Computed values

Ta₂N (P3̄1m, no. 162), Ag diffusing interstitially by PBEsol on r²SCAN geometries (remark: not checked against measurements) -> migration barrier (within the (001) plane) 1.26 eV, migration barrier (in all three dimensions) 3.04 eV, solution energy at the highest saddle (against bulk Ag) 8.99 eV
Ti vacancy on Al/Ti-terminated L10 TiAl(101), unreconstructed by DFT (PBEsol) (remark: the same calculation in r2SCAN missed its lab check on pure metals' adatoms; may include the magnetism of the slab's underside; uses lower magnetic states in which it wasn't relaxed) -> migration barrier (along [010]) 0.95 eV, activation energy of diffusion, formation plus migration (along [010], stoichiometric crystal at 300 °C) 1.80 eV
Mo₅Si₃ (I4/mcm, no. 140), V_Mo-V_Si divacancy by DFT (PBEsol) (remark: the same calculation in r2SCAN missed its lab check on diffusion in compounds; a lower path may exist) -> migration barrier (in the basal plane) 2.82 eV, activation energy of diffusion, formation plus migration (in the basal plane, stoichiometric crystal at 300 °C) 5.65 eV, migration barrier counted from the lowest metastable state on its path (in the basal plane) 1.77 eV, migration barrier (along c) 1.95 eV, activation energy of diffusion, formation plus migration (along c, stoichiometric crystal at 300 °C) 4.79 eV
Ca adatom on a CrB-type CaSi(001) surface terminated by both Ca and Si atoms, unreconstructed by RPBE (remark: the same calculation in r2SCAN missed its lab check on pure metals' adatoms; this ideal face wouldn't be stable in equilibrium) -> migration barrier (along [100]) 0.76 eV, activation energy of diffusion, formation plus migration (along [100], stoichiometric crystal at 300 °C) 1.24 eV, migration barrier (across [100]) 0.85 eV, activation energy of diffusion, formation plus migration (across [100], stoichiometric crystal at 300 °C) 1.33 eV
diffusion of the interstitial C in bulk CsCl-type RuAl by RPBE (remark: not checked against measurements) -> migration barrier 1.55 eV
MoSi₂ (I4/mmm, no. 139), Ta diffusing interstitially by RPBE on r²SCAN geometries (remark: not checked against measurements) -> migration barrier (within the (001) plane) 1.59 eV, upper bound on the migration barrier (in all three dimensions) 3.31 eV, energy of the true interstitial above the lowest form, where it takes a host atom's site 0.31 eV, migration barrier as a true interstitial, never resting on a host atom's site 1.29 eV
diffusion of the Si vacancy along the (011) twin boundary in C54 TiSi2, a < b < c by DFT (PBEsol) (remark: not checked against measurements) -> migration barrier (along [100]) 0.65 eV, migration barrier (along [01-1]) 0.70 eV, migration barrier in the easiest direction minus the bulk's 0.17 eV, migration barrier in the easiest direction minus the bulk's, plus the segregation energy -0.24 eV
Ir (Fm3̄m, no. 225), vacancy-mediated Al diffusion, on the Ir sublattice, in a pair with one Ir vacancy by r2SCAN meta-GGA (remark: not checked against measurements) -> migration barrier (in all three dimensions) 2.38 eV, top of the highest hop in which the guest moves (above the lowest guest-vacancy pair) 0.69 eV, solute-vacancy binding energy (positive if they attract) -0.06 eV
NiSi (Pnma, no. 62), In diffusing interstitially, lattice parameters b < a < c by PBEsol on r²SCAN geometries (remark: not checked against measurements) -> migration barrier (along [010]) 1.70 eV, migration barrier (in all three dimensions) 2.38 eV, solution energy at the highest saddle (against bulk In) 5.52 eV
TaSi₂ (P6₂22, no. 180), vacancy-mediated Ti diffusion, on the Ta sublattice, in a pair with one Ta vacancy by optB86b-vdW on r²SCAN geometries (remark: not checked against measurements; an upper bound; activation energies built on it missed their lab check) -> migration barrier (along [001]) 5.38 eV, upper bound on the migration barrier (in all three dimensions) 5.42 eV, top of the highest hop in which the guest moves (above the lowest guest-vacancy pair) 4.41 eV
rutile SnO₂ (P4₂/mnm, no. 136), Na diffusing interstitially, path: the lowest for long-range travel along one line, charge +1 by r2SCAN meta-GGA (remark: not checked against measurements) -> migration barrier 0.26 eV, migration volume (positive if pressure raises the barrier) 1.1 Å³, slope of the migration barrier with tensile biaxial strain in the (001) plane -29 meV/%, slope of the migration barrier with tensile strain under uniaxial stress along [100] -6 meV/%
diffusion of the pair of substitutional Ge and a vacancy on Si sites along the Σ5 (310)[001] symmetric tilt grain boundary in diamond-cubic Si, q = 0 e by DFT (PBEsol) (remark: not checked against measurements) -> migration barrier (along [1-30]) 1.96 eV
rock-salt TiN (Fm3̄m, no. 225), V_N-mediated S_N diffusion, path: the lowest for long-range travel by r2SCAN meta-GGA (remark: not checked against measurements) -> migration barrier 3.84 eV
the Ru adatom on hcp Ru(11-20), in a larger cell of 160 sites, ideal cut by RPBE (remark: the same calculation in r2SCAN missed its lab check; uses lower magnetic states in which it wasn't relaxed; this ideal face wouldn't be stable in equilibrium) -> migration barrier (along [001]) 0.76 eV, migration barrier (across [001]) 1.36 eV
anatase TiO₂, Ga diffusing interstitially, path: the lowest for long-range travel, charge +3 by r2SCAN meta-GGA (remark: not checked against measurements) -> migration barrier 0.87 eV, migration volume (positive if pressure raises the barrier) 0.0 Å³, slope of the migration barrier with tensile biaxial strain in the (001) plane 33 meV/%, slope of the migration barrier with tensile strain under uniaxial stress along [100] (minimum over orientations) -51 meV/%, slope of the migration barrier with tensile strain under uniaxial stress along [100] (maximum over orientations) 77 meV/%
ScAl (Pm3̄m, no. 221), V_Sc-V_Al divacancy by DFT (PBEsol) (remark: the same calculation in r2SCAN missed its lab check on diffusion in compounds) -> migration barrier 1.17 eV, activation energy of diffusion, formation plus migration (stoichiometric crystal at 300 °C) 3.08 eV, migration barrier counted from the lowest metastable state on its path 0.80 eV